Calculated properties

compound & case & functional & remark & energy of the transition state relative to the gas-phase reactant [eV] \\
\hline
the reaction CH3CH2I* → C2H5* + I* on Rh(111) precovered with 3.0 CH2CHCH2 per nm² & 1.01 nm² cell & RPBE//rev-vdW-DF2 & any barrier to entering the layer is left out & 1.16 \\
reaction SiH3N(CH3)2* → N(CH3)2* + SiH3* on Ni/Si-terminated NiSi(111) precovered with 3.5 N(CH3)2 per nm² & A = 1.16 nm² & RPBE//rev-vdW-DF2 & the barrier may be far too high, as the path may not begin at the reactant's lowest pose; the layer rearranges into a higher form than its reference, and a lower one may exist; getting through the layer probably has a higher barrier & 2.56 \\